First-principles data

| formula | symmetry | case | functional | remark | result |
|---|---|---|---|---|---|
| AuNSr2(11-20) slab | R-3m, No. 166 | thickness t = 3.8 Å | hybrid DFT (HSE06) | - | electron affinity 1.69 eV |
| CsO4OsRb | I-4, No. 82 | - | mBEEF | - | calculated smallest direct gap 1.588 eV |
| ordered Sc2CS0.5Se0.5 | P-6m2, No. 187 | - | DFT-LDA | - | density of states within about 0.2 eV of the Fermi level 0.100 states/eV per atom |
| Ca2PtP | Amm2 | (010) surface, 4.3 Å film | DFT (PBEsol) | - | density of states within about 0.2 eV of the Fermi level 0.725 states/eV per atom |
| ordered HgS0.75Se0.25 | P3m1, No. 156 | neutral S vacancy (V_S) (site 1 of 6), 48-atom simulation cell, with respect to the elemental phases | DFT (r2SCAN) | doubtful: it includes the strain energy of another functional's geometry | defect formation energy 1.00 eV |
| CaCl6SbTl(11-20) slab | P312, No. 149 | thickness t = 3.5 Å | DFT (PBEsol) | - | calculated band gap 2.42 eV |
| wolframite-type GaNbO4(0 1 0) slab | - | thickness t = 5.6 Å | EV93 | doubtful: the cells may differ in a second way, such as a distortion that only some of them made, so their differences needn't come from the stated change | electron affinity 3.05 eV |
| beta-Nb2C | P-31m | Bi substituting for Nb, 1 in 18 | DFT (r2SCAN) | - | substitution energy 4.67 eV |